Q: What does r²SCAN with independent particles and HSE06's gap, where absorption reaches 1 per μm give for orthorhombic BaCuScS3 in Cmcm, #63 (gap: HSE06, wavelength: 589, thickness: 500) (remark: by direct transitions alone, 0.69 eV above the indirect gap)?
A: The photon energy at which absorption reaches 1 per μm is 2.49 eV.

Q: What does r²SCAN give for B1 magnesium monosulfide (element: S)?
A: The mean screening shift of S 2p3/2 is 1.07 eV.